[r²SCAN] YNiCuGe2 (I-4m2): bulk modulus B = 121 GPa
[r²SCAN] CuPd6Mn (P4/mmm): calculated bandgap = 0.00 eV
[r²SCAN] ThMgGe2 (I4/mmm): absorptive part of the interband relative permittivity at 3 eV = 20, absorptive part of the interband relative permittivity at 5 eV = 9.2
[r²SCAN] SnInNi (F-43m) (remark: metallic, and in good metals electrons carry most of the heat): electronic thermal conductivity from the Wiedemann–Franz law at 300 K = 120 W/(m·K), bulk-to-shear modulus ratio = 2.09, longitudinal wave speed c_L = 4.37 km/s, sound velocity v_T (shear mode) = 2.36 km/s, mean sound velocity v_m = 2.63 km/s, Θ_D = 291 K, κ_ph,min = 0.70 W/(m·K)